DFT results

We ran transition-state theory on ωB97M-V//r²SCAN+rVV10 on bis(cyclopentadienyl)dimethylhafnium adsorbed on a full inhibitor layer of acetic acid (bound by AcOH + OH* → C2H3O2* + H2O; 3.4 per nm²) on amorphous SiO₂ surface with an OH density of 4.1 nm⁻² (1.45 nm² surface unit cell) (remark: not checked against measurements; one patch of a glass that a learned potential made; the slab has a lower form; with estimated vibrations) and found that its Arrhenius activation energy of molecular desorption (250 °C) is 0.78 eV, its log10 of the rate constant of molecular desorption in s⁻¹ (150 °C) is 8.4, its log10 of the rate constant of molecular desorption in s⁻¹ (250 °C) is 10.2 and its log10 of the rate constant of molecular desorption in s⁻¹ (350 °C) is 11.4. We ran transition-state theory on optB88-vdW//r²SCAN+rVV10 on RuO4 adsorbed on a full inhibitor layer of butylamine (bound by BuNH2 → C4H11N*; 1.7 per nm²), less one molecule per cell, on a-Si₃N₄ with an areal density of 4.3 per nm² for NH₂ and 4.3 per nm² for NH (1.16 nm² surface unit cell) (remark: not checked against measurements; a better pose may have been missed; one patch of a glass that a learned potential made; the adsorbed precursor is ionized, so this holds only at about one per cell; the slab has a lower form; with estimated vibrations) and found that its Arrhenius activation energy of molecular desorption (250 °C) is 0.91 eV, its log10 of the rate constant of molecular desorption in s⁻¹ (150 °C) is 4.5, its log10 of the rate constant of molecular desorption in s⁻¹ (250 °C) is 6.6 and its log10 of the rate constant of molecular desorption in s⁻¹ (350 °C) is 8.0.